DFT results

[r2SCAN] InGaZnO4 (amorphous, low density, 4.75 g/cm³), 24 Ga atoms, quenched sample no. 3, free of defects (remark: not checked against measurements; a learned potential made the glass): average initial-state Ga 1s binding energy shift of the 23 atoms coordinated by 4 O, relative to the average over all Ga atoms = 0.01 eV